{"compound": "Zn at the Σ13 (510)[001] symmetric tilt grain boundary in fcc Cu", "system": "substituting for Cu 1.9 Å from the boundary plane, one solute atom per 0.98 nm²", "method": "r²SCAN", "remark": "this method missed its lab check", "segregation energy from a substitutional site in bulk Cu (negative if bound) [eV]": -0.06}
{"compound": "Ir thermal ALD on Ir(111) with Ir(CH2CHCH2)(CO)3 as the precursor and O2 as the co-reactant", "system": "doses: 10 Pa for 2 s then 100 Pa for 10 s, with 5 s purges", "method": "a mean-field microkinetic model on r2SCAN+rVV10//rev-vdW-DF2 (worse than guessing on published processes)", "remark": "this model missed its lab check; the model has no sink for the precursor's carbon, so any that stays limits growth; no sign that the precursor is stable; near this end, growth that counts as self-limited may still rise with the dose", "highest temperature of the ALD window (scanned from 50 to 400 °C) [°C]": 300}